Computed values

According to DFT-r2SCAN, the Mn-Mn pair (Mn on Mo's site) in Mo [Im-3m] (108-site supercell, 4.48 Å apart, on lattice sites 4.46 Å apart, sharing 2 host neighbours, parallel moments) has a relaxation volume change ΔV_rel on pairing of 0.0 Å3, a max. displacement of a matrix atom of 0.05 Å, a Mn Bader charge of 0.26 e, a shortest Mn-Mo interatomic distance of 2.74 Å and an off-center displacement of Mn of 0.01 Å.
According to DFT-r2SCAN, the Mo-F pair (Mo on Ru's site and F off-centre on a vacant Ru site) in Ru [P6₃/mmc, No. 194] (96-site supercell, 3.54 Å apart, on lattice sites 4.27 Å apart, sharing 3 host neighbours, F beside 3 Ru) has a relaxation volume change ΔV_rel on pairing of 0.0 Å3, a max. displacement of a matrix atom of 0.06 Å, a Mo Bader charge of 0.81 e, a shortest Mo-Ru interatomic distance of 2.65 Å, an off-center displacement of Mo of 0.01 Å and a F Bader charge of -0.67 e.